Calculated properties

r2SCAN+rVV10 with HSE06 band edges predicts that O on the Ge site (O_Ge) in inverse perovskite Sr₃GeO (#62) (remark: further charges may be stable) has a zero-phonon line for electron capture in charge state +1 of 0.41 eV, a reorganisation energy λ for electron capture by a centre of charge +1 of 0.25 eV, an average phonon energy for electron capture in charge state +1 of 28 meV, a lower bound on the Huang–Rhys factor S for electron capture in charge state +1 of 8.8 and a classical barrier for electron capture by multiphonon emission at a center of charge +1 of 0.03 eV.

r2SCAN with HSE06 band edges gives O vacancy in HoTaO4 (C2/c) (site 8f at 0.24 0.47 0.21) a zero-phonon energy for hole capture at a centre of charge +1 of 3.49 eV, a relaxation energy E_rel (hole capture, initial charge +1) of 1.41 eV, an avg. phonon energy (h⁺ capture at q = +1) of 44 meV, a lower limit of the Huang-Rhys parameter for hole capture at q = +1 of 32.0, a classical barrier for nonradiative hole capture in charge state +1 of 0.76 eV and a photoluminescence peak energy for radiative recombination of a valence-band hole with the defect in charge state +1 of 2.08 eV.